First-principles data

crystal, case, functional, remark, initial-state In 1s core-level binding energy shift relative to the In average in the defect-free film [eV], "initial-state contribution to the In 1s binding energy shift, referenced to the same atom with no defect present [eV]"
a-InGaZnO4 at a low density of 4.75 g/cm³, "In atom (bonded to 6 O; 3.80 Å from the defect) at an O vacancy holding one H (charge -1; as H on metal; the missing O was bonded to 2 Ga and 1 Zn; nearest metals Zn at 1.7 Å, Ga at 1.7 Å, Ga at 2.9 Å, Ga at 3.5 Å and In at 3.8 Å)", DFT (r2SCAN), "not checked against measurements; a learned potential made the glass; metals trap two of the electrons, and in HSE06 such forms are almost never as stable as charge +1; without the cell's charged background, about 0.2 eV higher per unit of positive charge; with the core hole its sign may differ", -0.15, -0.02